{"compound": "Fe2RuPd2Ni3", "space_group": "No. 25", "method": "PBE", "remark": "doubtful", "density of states within about 0.2 eV of the Fermi level [states/eV per atom]": 1.075}
{"compound": "InBi", "space_group": "Immm", "system": "+1% uniaxial strain along [100], other dimensions held", "method": "PBEsol", "density of states within about 0.2 eV of the Fermi level [states/eV per atom]": 0.444, "mean Fermi velocity [10⁵ m/s]": 11.40, "uniaxial stress, positive in tension [GPa]": 1.042}
{"compound": "Mn2PBr", "space_group": "No. 160", "system": "pressurized to 6 GPa", "method": "rev-vdW-DF2", "density of states within about 0.2 eV of the Fermi level [states/eV per atom]": 0.584, "mean Fermi velocity [10⁵ m/s]": 2.174, "spin polarisation near the Fermi level [%]": -9.85, "largest spin moment on one atom [μB]": 3.204}
{"compound": "ZrSi3C2Ge2", "space_group": "No. 160", "system": "pressurized to 10 GPa", "method": "LAK", "remark": "doubtful", "density of states within about 0.2 eV of the Fermi level [states/eV per atom]": 0.300}
{"compound": "C15 Laves phase BaPd2", "space_group": "Fd-3m", "system": "+2.4% biaxial strain in the (001) plane, other dimensions held", "method": "r2SCAN", "remark": "doubtful", "density of states within about 0.2 eV of the Fermi level [states/eV per atom]": 0.198}
{"compound": "SrTaNb2O6", "space_group": "No. 38", "system": "-1.6% axial strain in the [001] direction", "method": "PBE", "density of states within about 0.2 eV of the Fermi level [states/eV per atom]": 0.311}
{"compound": "Mn2GaAlSn2", "space_group": "No. 99", "method": "LDA", "remark": "doubtful: the result may owe much to the strain of another method's geometry", "density of states within about 0.2 eV of the Fermi level [states/eV per atom]": 0.623, "spin polarisation near the Fermi level [%]": 8.11, "largest spin moment on one atom [μB]": 2.348}
{"compound": "ScGe2GaTe5", "space_group": "P3m1", "system": "on the lattice of ScGe2SbTe5", "method": "rev-vdW-DF2", "density of states within about 0.2 eV of the Fermi level [states/eV per atom]": 0.388}
{"compound": "PtPdTe2S2", "space_group": "No. 6", "method": "LDA", "density of states within about 0.2 eV of the Fermi level [states/eV per atom]": 0.203}
{"compound": "KLaRu2O6", "space_group": "No. 123", "method": "r2SCAN", "density of states within about 0.2 eV of the Fermi level [states/eV per atom]": 0.661}
{"compound": "Na4MgAu", "space_group": "I422", "method": "PBEsol", "density of states within about 0.2 eV of the Fermi level [states/eV per atom]": 0.399}
{"compound": "zinc oxide", "space_group": "No. 131", "method": "PBE", "remark": "doubtful", "density of states within about 0.2 eV of the Fermi level [states/eV per atom]": 0.043}
{"compound": "Pb3Si", "space_group": "No. 115", "system": "lattice fixed to that of Sn3Si", "method": "LDA", "density of states within about 0.2 eV of the Fermi level [states/eV per atom]": 0.165}
{"compound": "Ga4PbSi", "space_group": "No. 160", "system": "+1% axial strain in the [0001] direction", "method": "PBEsol", "density of states within about 0.2 eV of the Fermi level [states/eV per atom]": 0.427, "energy relative to the unstrained cell [meV/atom]": 0.080, "uniaxial stress, positive in tension [GPa]": 0.312}
{"compound": "cubic double perovskite strontium chromium rhenium oxide", "system": "(001) biaxial strain, ε = +1%", "method": "PBE", "remark": "doubtful", "density of states within about 0.2 eV of the Fermi level [states/eV per atom]": 0.259, "spin polarisation near the Fermi level [%]": -99.97, "largest spin moment on one atom [μB]": 2.348, "energy relative to the unstrained cell [meV/atom]": 2.107, "mean in-plane stress, positive in tension [GPa]": 3.086}
{"compound": "NbRuRhCo", "space_group": "No. 47", "system": "+4.5% biaxial strain parallel to (001), zero out-of-plane strain", "method": "PBEsol", "density of states within about 0.2 eV of the Fermi level [states/eV per atom]": 1.030, "mean Fermi velocity [10⁵ m/s]": 3.555, "energy relative to the unstrained cell [meV/atom]": 92.84, "mean in-plane stress, positive in tension [GPa]": 22.55}
{"compound": "GeSiC", "space_group": "No. 156", "method": "r2SCAN", "density of states within about 0.2 eV of the Fermi level [states/eV per atom]": 0.154}
{"compound": "WMo", "space_group": "No. 65", "system": "-3% biaxial strain parallel to (100), zero out-of-plane strain", "method": "PBE", "density of states within about 0.2 eV of the Fermi level [states/eV per atom]": 0.518, "energy relative to the unstrained cell [meV/atom]": 65.41, "mean in-plane stress, positive in tension [GPa]": -23.30}
{"compound": "MnRuNiGe", "space_group": "No. 216", "method": "PBE", "density of states within about 0.2 eV of the Fermi level [states/eV per atom]": 0.695, "mean Fermi velocity [10⁵ m/s]": 3.051, "spin polarisation near the Fermi level [%]": -33.93, "largest spin moment on one atom [μB]": 3.300}
{"compound": "TiYAl2O6", "space_group": "No. 164", "system": "strained +4.5% in shear between [1-100] and [0001]", "method": "WC", "remark": "doubtful: the average over energy may be far from the value at the Fermi level itself, and can even change the other way", "density of states within about 0.2 eV of the Fermi level [states/eV per atom]": 0.278}
{"compound": "TiTaC2", "space_group": "No. 166", "method": "PBE", "density of states within about 0.2 eV of the Fermi level [states/eV per atom]": 0.300, "mean Fermi velocity [10⁵ m/s]": 6.677}
{"compound": "Pb4SiC3", "space_group": "No. 156", "method": "LDA", "density of states within about 0.2 eV of the Fermi level [states/eV per atom]": 0.311}
{"compound": "Sc2PCl3", "space_group": "No. 123", "system": "+3% axial strain in the [110] direction", "method": "PW91", "density of states within about 0.2 eV of the Fermi level [states/eV per atom]": 0.371, "energy relative to the unstrained cell [meV/atom]": 6.234, "uniaxial stress, positive in tension [GPa]": 2.801}
{"compound": "Ti3Bi", "space_group": "No. 194", "method": "AM05", "density of states within about 0.2 eV of the Fermi level [states/eV per atom]": 1.589}